Task: estimate the B3LYP-D4/C-PCM with 12 explicit outer waters result for [Sc(NH2OH)(H2O)6]³⁺ dissolved in water (capped octahedral, singlet, ligand bound by 1 O on N, protonated at amine N; ligand, in any protonation state: hydroxylamine) (remark: a structure keeps a stray imaginary mode).
Answer: mean bond length from Sc to the ligand's O on N 2.118 Å, mean bond length from Sc to water 2.205 Å, number of hydrogen bonds donated to the outer waters 11 and number of hydrogen bonds accepted from the outer waters 1